Computed values

1. Zn6CuMn (P4/mmm, #123), +3% biaxial strain in (001), no Poisson relaxation: PBEsol+SOC density of electronic states g(E) within roughly 0.2 eV on either side of the Fermi level 0.332 states/eV per atom, largest atomic spin magnetic moment 3.140 μ_B, maximum magnitude of the site-projected orbital moment 0.013 μ_B
2. InHgAs (C2/m, #12), ε_[001] = -1.2%, uniaxial: PBEsol density of electronic states g(E) within roughly 0.2 eV on either side of the Fermi level 0.342 states/eV per atom, σ_uniaxial (tensile > 0) -0.667 GPa
3. Al5Ag4Ni (P3m1, #156): PBEsol density of electronic states g(E) within roughly 0.2 eV on either side of the Fermi level 0.369 states/eV per atom
4. trimanganese silicide (Pm-3n, #223), spin-unpolarized: MS-B86bl density of electronic states g(E) within roughly 0.2 eV on either side of the Fermi level 1.425 states/eV per atom
5. Ni3Bi (I4/mmm): r²SCAN density of electronic states g(E) within roughly 0.2 eV on either side of the Fermi level 0.834 states/eV per atom, average vF 3.551 10⁵ m/s, Voigt–Reuss–Hill shear modulus 35.75 GPa, Young's modulus (Voigt–Reuss–Hill average) 99.69 GPa, single-crystal elastic constant C11 207.8 GPa, single-crystal elastic constant C12 128.0 GPa
6. Co4TaSc3 (P4/mmm, #123): OFR2 density of electronic states g(E) within roughly 0.2 eV on either side of the Fermi level 0.868 states/eV per atom
7. CrV2CN2 (I4/mmm): r²SCAN (remark: not the ground state; doubtful) density of electronic states g(E) within roughly 0.2 eV on either side of the Fermi level 0.548 states/eV per atom, spin polarization near EF -57.32 %, largest atomic spin magnetic moment 2.386 μ_B
8. Hf2CuSb3 (P-4m2, #115): AM05 (remark: doubtful: the k-mesh, or the interpolation on it, may be too coarse) density of electronic states g(E) within roughly 0.2 eV on either side of the Fermi level 0.550 states/eV per atom
9. PtMg2Sr (Cmcm, #63): LDA density of electronic states g(E) within roughly 0.2 eV on either side of the Fermi level 0.536 states/eV per atom
10. MnP-type NiSi (Pnma), +1.8% shear strain between [001] and [100]: PBEsol density of electronic states g(E) within roughly 0.2 eV on either side of the Fermi level 0.263 states/eV per atom, E_strained − E_unstrained 1.727 meV atom⁻¹, τ 2.593 GPa
11. Pd3MnTi4 (P4/mmm, #123): r²SCAN+rVV10 (remark: doubtful: the cells may be in different spin or electronic states, so their differences needn't come from the stated change) density of electronic states g(E) within roughly 0.2 eV on either side of the Fermi level 1.042 states/eV per atom
12. Tl2VF4 (I4/mmm, #139), biaxial ε∥ = -1%, (110) plane: PBEsol density of electronic states g(E) within roughly 0.2 eV on either side of the Fermi level 0.481 states/eV per atom, spin polarization near EF 74.11 %, largest atomic spin magnetic moment 1.937 μ_B, E_strained − E_unstrained 0.682 meV atom⁻¹, average in-plane normal stress (+ tensile, − compressive) -0.585 GPa
13. GeSi8C (R3m, #160), ε_[11-20] = -3%, uniaxial: SCAN density of electronic states g(E) within roughly 0.2 eV on either side of the Fermi level 0.054 states/eV per atom
14. Nb6Sn2As (P-62m): HSE06 density of electronic states g(E) within roughly 0.2 eV on either side of the Fermi level 0.666 states/eV per atom
15. B2 lead monosulfide, under 6 GPa pressure: r²SCAN (remark: doubtful) density of electronic states g(E) within roughly 0.2 eV on either side of the Fermi level 0.290 states/eV per atom
16. Sc2SbSe (R-3m, #166): HSE06 density of electronic states g(E) within roughly 0.2 eV on either side of the Fermi level 0.370 states/eV per atom, average vF 6.174 10⁵ m/s
17. Pt3Co4Nb2 (P-3m1, #164): r²SCAN density of electronic states g(E) within roughly 0.2 eV on either side of the Fermi level 0.526 states/eV per atom, spin polarization near EF -2.79 %, largest atomic spin magnetic moment 1.942 μ_B
18. ZnNi3La2Sb4 (P-4m2, #115), uniaxial ε_[110] = +1%, ε⊥ = 0: OFR2 (remark: doubtful: the average over energy may be far from the value at the Fermi level itself, and can even change the other way) density of electronic states g(E) within roughly 0.2 eV on either side of the Fermi level 0.401 states/eV per atom
19. Bi2YbO4I (P4/mmm, #123): PBEsol (remark: doubtful: two programs disagree under PBEsol) density of electronic states g(E) within roughly 0.2 eV on either side of the Fermi level 0.447 states/eV per atom
20. In2Cu3Pd2 (C2/m, #12): PBEsol density of electronic states g(E) within roughly 0.2 eV on either side of the Fermi level 0.298 states/eV per atom, Voigt–Reuss–Hill shear modulus 33.27 GPa, Young's modulus (Voigt–Reuss–Hill average) 92.50 GPa, Poisson's ratio (Voigt–Reuss–Hill average) 0.390, speed of sound (longitudinal, polycrystalline) 4.272 km/s, polycrystalline shear wave velocity 1.812 km/s
21. Zn2Lu (P6/mmm, #191): WC density of electronic states g(E) within roughly 0.2 eV on either side of the Fermi level 0.580 states/eV per atom, average vF 5.989 10⁵ m/s
22. Al5AgW2Nb (C2, #5): PBEsol (remark: doubtful: it relaxed to a cell whose proportions differ from the given one's by over 8%) density of electronic states g(E) within roughly 0.2 eV on either side of the Fermi level 0.540 states/eV per atom
23. PdPt2Si2 (P4/mbm, #127): rMS-RPBEl density of electronic states g(E) within roughly 0.2 eV on either side of the Fermi level 0.136 states/eV per atom
24. CaMg2Ge2 (I4/mmm): LDA+U+SOC density of electronic states g(E) within roughly 0.2 eV on either side of the Fermi level 0.367 states/eV per atom
25. Hf2CAs (P63/mmc, #194): PBEsol density of electronic states g(E) within roughly 0.2 eV on either side of the Fermi level 0.567 states/eV per atom, Voigt–Reuss–Hill shear modulus 98.29 GPa, Young's modulus (Voigt–Reuss–Hill average) 249.7 GPa, single-crystal elastic constant C11 258.9 GPa, single-crystal elastic constant C12 115.5 GPa, single-crystal elastic constant C13 145.5 GPa
26. InZn4Pt2Si (P-6m2, #187): TASK density of electronic states g(E) within roughly 0.2 eV on either side of the Fermi level 0.147 states/eV per atom
27. W3CP (Cmcm, #63): r²SCAN-L density of electronic states g(E) within roughly 0.2 eV on either side of the Fermi level 0.557 states/eV per atom
28. Pd8Rh (I4/mmm, #139): vdW-DF-cx density of electronic states g(E) within roughly 0.2 eV on either side of the Fermi level 2.222 states/eV per atom
29. RuBiF6 (R-3, #148): r²SCAN density of electronic states g(E) within roughly 0.2 eV on either side of the Fermi level 0.923 states/eV per atom, spin polarization near EF -100 %, largest atomic spin magnetic moment 0.829 μ_B
30. Co4Ru (I4/m, #87): BEEF-vdW density of electronic states g(E) within roughly 0.2 eV on either side of the Fermi level 1.529 states/eV per atom, spin polarization near EF -13.58 %, largest atomic spin magnetic moment 1.105 μ_B
31. PbCu8 (I4/mmm, #139): SCAN+rVV10 density of electronic states g(E) within roughly 0.2 eV on either side of the Fermi level 0.286 states/eV per atom
32. SnVSe2Te2 (P2/m, #10): MGGAC (remark: not the ground state) density of electronic states g(E) within roughly 0.2 eV on either side of the Fermi level 0.364 states/eV per atom, spin polarization near EF 1.73 %, largest atomic spin magnetic moment 1.713 μ_B